Computed values

1. amorphous HfO2 with 6.7 F per nm², reaction Mo(CO)6 → Mo(CO)5* + CO, 1.19 nm² cell, gas at 10 Pa: transition-state theory on ωB97M-V//r²SCAN+rVV10 (remark: not checked against measurements; one patch of a glass that a learned potential made; the slab has a lower form) Arrhenius activation energy for desorption of the gaseous product at 250 °C 0.28 eV, lg(k_des/s⁻¹) for gaseous product desorption, T = 250 °C 12.7
2. amorphous SiO₂ with 4.1×10¹⁴ OH/cm², reaction O-H* + Ta(NtBu)(NMe2)3 → O-Ta(NtBu)(NMe2)2* + HNMe2 (Ta(NtBu)(NMe2)3 = (tert-butylimido)tris(dimethylamido)tantalum) at a full inhibitor layer of (dimethylamino)trimethylsilane (bound by SiMe3(NMe2) + H* → SiC3H9* + C2H7N; 2.8 per nm²), less one molecule per cell,, 10 Pa gas pressure, 1.45 nm² cell: transition-state theory on optB88-vdW//r²SCAN+rVV10 (remark: not checked against measurements; one patch of a glass that a learned potential made; the slab has a lower form; with estimated vibrations) Arrhenius activation energy for desorption of the gaseous product at 250 °C 0.67 eV, lg(k_des/s⁻¹) for gaseous product desorption, T = 250 °C 11.8
3. amorphous Si₃N₄, surface groups: 4.3 NH₂/nm² + 4.3 NH/nm², reaction [C8H17O3P]H* + Ru(EtCp)2 → [C8H17O3P]Ru(EtCp)* + EtCpH (Ru(EtCp)2 = bis(ethylcyclopentadienyl)ruthenium) at a full inhibitor layer of octylphosphonic acid (bound by OctPO3H2 + NH2* → PC8H18O3* + NH3; 4.3 per nm²), less one molecule per cell,, 10 Pa gas pressure, 1.16 nm² cell: transition-state theory on ωB97M-V//r²SCAN+rVV10 (remark: not checked against measurements; its edge-sharing tetrahedra may be unusually reactive; one patch of a glass that a learned potential made; the reference layer relaxed to a lower form; the separated products may be too high; the slab has a lower form; with estimated vibrations) Arrhenius activation energy for desorption of the gaseous product at 250 °C 1.95 eV, lg(k_des/s⁻¹) for gaseous product desorption, T = 250 °C -0.2
4. amorphous WO₃ with an OH density of 4.1 nm⁻², as a model of native W oxide, reaction O-H* + Mo(NMe2)4 → O-Mo(NMe2)3* + HNMe2 (Mo(NMe2)4 = tetrakis(dimethylamido)molybdenum), 10 Pa gas pressure, 1.46 nm² cell: transition-state theory on optB88-vdW//r²SCAN+rVV10 (remark: not checked against measurements; one patch of a glass that a learned potential made) Arrhenius activation energy for desorption of the gaseous product at 250 °C 0.89 eV, lg(k_des/s⁻¹) for gaseous product desorption, T = 250 °C 9.9
5. bare Cu(111) slab, reaction C12H28NSi* + H2 → SiMe2(nOct)(NMe2) + H* at a full inhibitor layer of (dimethylamino)dimethyl(octyl)silane (bound by SiMe2(nOct)(NMe2) → SiC12H28N* + ½ H2; 1.3 per nm²), 10 Pa gas pressure, 1.48 nm² cell: transition-state theory on r²SCAN+rVV10 (remark: this method missed its lab check on layers' densities and losses) Arrhenius activation energy for desorption of the gaseous product at 250 °C 1.55 eV, log10 of the pre-exponential of the product desorption step in s⁻¹ at 250 °C 20.2, lg(k_des/s⁻¹) for gaseous product desorption, T = 250 °C 5.3
6. disordered RuO2 layer on Ru(0001), with 3.8 OH per nm² (a model of ruthenium's native oxide), reaction O-H* + RuCp2 → O-Ru(C5H5)* + CpH (RuCp2 = bis(cyclopentadienyl)ruthenium), 1.57 nm² cell, gas at 10 Pa: transition-state theory on optB88-vdW//r²SCAN+rVV10 (remark: not checked against measurements; its electronic state is in doubt; one patch of a glass that a learned potential made) Arrhenius activation energy for desorption of the gaseous product at 250 °C 1.23 eV, lg(k_des/s⁻¹) for gaseous product desorption, T = 250 °C 6.8
7. rutile SnO₂(110) with 4.7 nm⁻² terminal OH and 4.7 nm⁻² bridging OH, reaction O-H* + RuCp2 → O-Ru(C5H5)* + CpH (RuCp2 = bis(cyclopentadienyl)ruthenium), 10 Pa gas pressure, 1.29 nm² cell: transition-state theory on rev-vdW-DF2//r²SCAN+rVV10 (remark: not checked against measurements; other bonds change too; sensitive to the slab's thickness) Arrhenius activation energy for desorption of the gaseous product at 250 °C 1.12 eV, lg(k_des/s⁻¹) for gaseous product desorption, T = 250 °C 7.3
8. TiN(111) with F adsorbed at full coverage in the would-be N positions of the next layer, reaction F* + Hf(NEtMe)4 → NEtMe* + HfF(NEtMe)3 (Hf(NEtMe)4 = tetrakis(ethylmethylamido)hafnium), 10 Pa gas pressure, 0.93 nm² cell: transition-state theory on optB88-vdW//r²SCAN+rVV10 (remark: not checked against measurements) Arrhenius activation energy for desorption of the gaseous product at 250 °C 1.00 eV, lg(k_des/s⁻¹) for gaseous product desorption, T = 250 °C 8.5
9. native oxide of molybdenum, modeled as amorphous MoO₃ with 4.1 OH per nm², reaction O-H* + Ru(EtCp)2 → O-Ru(EtCp)* + EtCpH (Ru(EtCp)2 = bis(ethylcyclopentadienyl)ruthenium) at a full inhibitor layer of acetic acid (bound by AcOH + OH* → C2H3O2* + H2O; 4.1 per nm²), less one molecule per cell,, 10 Pa gas pressure, 1.46 nm² cell: transition-state theory on HSE06-D3(BJ)//r²SCAN+rVV10 (remark: not checked against measurements; one patch of a glass that a learned potential made; the reference layer relaxed to a lower form; with estimated vibrations) Arrhenius activation energy for desorption of the gaseous product at 250 °C 1.36 eV, lg(k_des/s⁻¹) for gaseous product desorption, T = 250 °C 5.5
10. bare Pt(111) slab, reaction C4H7O* + H2O → butanal + OH* at a full inhibitor layer of butanal (bound by butanal → C4H7O* + ½ H2; 5.4 per nm²), 10 Pa gas pressure, 1.67 nm² cell: transition-state theory on optB88-vdW//r²SCAN+rVV10 (remark: r2SCAN+rVV10 missed its lab check on layers' densities and losses; other bonds change too) Arrhenius activation energy for desorption of the gaseous product at 250 °C 0.96 eV, lg(k_des/s⁻¹) for gaseous product desorption, T = 250 °C 8.4